Computed values

Compound, Symmetry, Case, Functional, Remark, Result
gas-phase elimination of atomic fluorine from SnF2Cl⁺ yielding SnFCl⁺, -, -, ωB97M-V//ωB97X-D3(BJ), not checked against measurements, dissociation energy at 0 K 3.64 eV
"Cl-covered Si(001)-2×1, strained by −3.0% in its plane", -, "reaction SiCl2(g) + Cl* → SiCl3* (insertion in a surface bond) at a surface Si atom, 2.22 nm² surface cell", ωB97M-V//r2SCAN+rVV10 with a CCSD(T) cluster correction, not checked against measurements, adsorption energy before reaction (negative if bound) -0.30 eV; reaction energy (from the separated reactants to the product) -1.39 eV
*NH3 → *NH2 + *H on Ru(0001) predosed with oxygen to 11.8 atoms nm⁻², -, surface cell area 1.02 nm², optB88-vdW//rev-vdW-DF2, the same calculation in rev-vdW-DF2 missed its lab check on clean surfaces' barriers; any barrier to entering the layer is left out, energy of the transition state relative to the gas-phase reactant 0.33 eV
a-TiO2 with a surface OH coverage of 4.1 per nm², -, "reaction O-H* + MoCl5 → O-MoCl4* + HCl at a full inhibitor layer of (dimethylamino)trimethylsilane (bound by SiMe3(NMe2) + H* → SiC3H9* + C2H7N; 3.4 per nm²), less one molecule per cell,, 1.46 nm² supercell, gas pressure 10 Pa", transition-state theory on optB88-vdW//r2SCAN+rVV10, not checked against measurements; one patch of a glass that a learned potential made; with estimated vibrations, log10 of the rate constant of the reaction from the adsorbed state in s⁻¹ (400 °C) 7.3
3-layer stack of α-In2Se3 (fourfold side down) in AbBcA CbBaC AbBcA stacking, -, "site letters run upward through the stack, cations lowercase and anions uppercase", rev-vdW-DF2 with spin-orbit coupling, "not checked against measurements; rough, as the gap is nearly or fully closed", mean electrostatic potential at layer 2's atoms minus layer 1's (from the bottom) -643.5 mV; mean electrostatic potential at layer 3's atoms minus layer 2's (from the bottom) -599.5 mV
amorphous HfO2 between (001)-oriented TiN electrodes, -, -, PBEsol, one small model of the interface, number of Bader electrons gained by the electrode per interface area -0.62 per nm²
isolated Li⁰–Ar⁰ atom pair, -, "lowest-energy state found, with respect to the isolated atoms", scalar-relativistic Hartree-Fock, not checked against measurements, interaction energy (0.6 Å apart) 112.3 eV; interaction energy (0.7 Å apart) 75.30 eV; interaction energy (0.8 Å apart) 53.36 eV; interaction energy (0.9 Å apart) 38.20 eV; interaction energy (1 Å apart) 26.90 eV; interaction energy (1.1 Å apart) 18.57 eV
W2C, "P-31m, #162", "H trapped at a vacancy of C, lowest-energy C site, H coordinated to 6 W", r2SCAN+rVV10 on rescaled r2SCAN geometries, not checked against measurements, "binding energy of interstitial H to the vacancy (positive if they attract, without zero-point energy) 0.50 eV; binding energy of interstitial H to the vacancy (positive if they attract, with zero-point energy from r2SCAN) 0.45 eV"
ligand detachment step on Al3Ti(110) with Al termination (Ti(CH3C(CH2)CH3)I3* → TiI3* + CH3C(CH2)CH3*), -, -, harmonic transition-state theory on optB88-vdW//rev-vdW-DF2, the same calculation in rev-vdW-DF2 missed its lab check on barriers; the saddle has no imaginary mode on a rigid slab, "log10 of the forward rate constant in s⁻¹ (200 °C) 10.8; log10 of the forward rate constant in s⁻¹ (300 °C) 11.2; log10 of the forward rate constant in s⁻¹ (400 °C) 11.5; log10 of the backward rate constant in s⁻¹ (300 °C, per site at unit coverages) 7.6"
clean (100) surface of TiN, -, "reaction SiH3(nBu) → C4H11Si* + H* (by C-H scission, with the H going to the surface's N; SiH3(nBu) = butylsilane), 1.16 nm² supercell", r2SCAN+rVV10, not checked against measurements, "reaction energy (from the separated reactants to the adsorbed products, with the surface annealed) -0.25 eV"
a-In-Ga-O (cation ratio In:Ga = 1:5), -, "O atom (bonded to 2 In and 2 Ga; 3.63 Å from the defect) at an O vacancy holding one H (charge +1; as H on metal; the missing O was bonded to 1 In and 3 Ga; nearest metals Ga at 2.0 Å, In at 2.3 Å, Ga at 2.4 Å, Ga at 2.9 Å and In at 3.6 Å)", HSE06 on r2SCAN geometries, such values missed their lab check; a learned potential made the glass, quadrupole coupling C_Q of ¹⁷O 3.87 MHz
5-layer stack of WS2 in AbA CaC BcB AbA BaB stacking, -, "site letters run upward through the stack, cations lowercase and anions uppercase", rev-vdW-DF2, not checked against measurements, mean electrostatic potential at layer 2's atoms minus layer 1's (from the bottom) 68.8 mV; mean electrostatic potential at layer 3's atoms minus layer 2's (from the bottom) 61.2 mV; mean electrostatic potential at layer 4's atoms minus layer 3's (from the bottom) 60.5 mV; mean electrostatic potential at layer 5's atoms minus layer 4's (from the bottom) -8.3 mV